Task: estimate the r2SCAN result for Rh3OsPa4 [Pmm2].
Answer: formation enthalpy -0.71 eV/atom

Q: What does r2SCAN give for InSO5H [C2/c]?
A: The formation enthalpy is -1.55 eV/atom.

Task: estimate the r2SCAN result for Al4Co5Mg [P4/mmm].
Answer: formation enthalpy -0.36 eV/atom

Q: What does r2SCAN+rVV10 give for AuAg3Ba2Sb4 [P-4m2]?
A: The formation enthalpy is -0.59 eV/atom.

Q: What does r2SCAN give for In3Y2Ge3 [Pmmm]?
A: The formation enthalpy is -0.44 eV/atom.

Task: estimate the r2SCAN result for Ag2Sc2La [P4/mbm].
Answer: formation enthalpy -0.10 eV/atom

Q: What does r2SCAN give for PaTbSr2O6 [P21/c]?
A: The formation enthalpy is -3.64 eV/atom.

Q: What does r2SCAN+rVV10 give for Sr5Bi3N [I4/mcm]?
A: The formation enthalpy is -1.04 eV/atom.

Task: estimate the r2SCAN+rVV10 result for ScY3La3Se8 [R-3m].
Answer: formation enthalpy -2.16 eV/atom

Q: What does r2SCAN+rVV10 give for Tl2TeI8 [C2/m]?
A: The formation enthalpy is -0.26 eV/atom.

Q: What does r2SCAN give for In5MoHf6 [Cmmm]?
A: The formation enthalpy is -0.21 eV/atom.

Task: estimate the r2SCAN result for FeSc3C3 [Cmcm].
Answer: formation enthalpy -0.47 eV/atom

Task: estimate the r2SCAN result for Rh2ScSi3 [I4/mmm].
Answer: formation enthalpy -0.84 eV/atom

Task: estimate the r2SCAN result for Th2Zn17-type Fe17Pr2 [R-3m].
Answer: formation enthalpy 0.07 eV/atom

Task: estimate the r2SCAN+U result for SrMn2P2O8 [P-1].
Answer: formation enthalpy -2.71 eV/atom

Q: What does r2SCAN give for Al7Ga4Ca3 [C2/m]?
A: The formation enthalpy is -0.34 eV/atom.